formula  symmetry  case  method  remark  net spin moment of the cell [μB]  largest spin moment on one atom [μB]
Sn6SiO8  #216  Mn at the Sn position, 8.33% Mn  PBEsol  -  5  3.936
Pb6SnSe2Te5  #107  As at the Te position (site 1 of 5), 10% As  r2SCAN  doubtful  0.456  0.259
ordered AgCl0.75Br0.25  #121  Se at the Cl position (site 2 of 2), 1 in 12  r2SCANh  doubtful  1  0.330
ordered RbMg0.5Cd0.5F3  #225  Cu at the Cd position, 1 in 4  r2SCAN  -  1  0.805
melilite-type K2CoV2O7  -  F at the O position (next to 2 V), 1 in 14  MS0  -  5  2.618
beta-BeO  -  Ru at the Be position, 1 in 16  MS0  -  2  1.516
B20 CoSi  P213  Mn substituting for Si, 1 in 16  r2SCAN  -  7.093  3.631
ilmenite-type ZnSnO3  R-3  Au substituting for Sn, 1 in 8  r2SCAN+rVV10  -  1  0.356
In4Ga2AlP7  #8  neutral Al on the P site (site 3 of 7), 42-atom cell  vdW-DF-cx  doubtful: the moment doesn't fit the electron count, so bands are partly filled on this k-mesh  0.769  0.187
ZnS  #156  Zr at the Zn position (site 1 of 8), 1 in 24  r2SCAN+D3(BJ)-ATM  -  2  1.010
Ca3V2O8  #12  Fe at the Ca position (site 1 of 2), 1 in 12  HSE06  -  4  3.633
MgAl2O4 spinel  Fd-3m  Cu substituting for Mg, 12.5% Cu  HSE06  -  1  0.826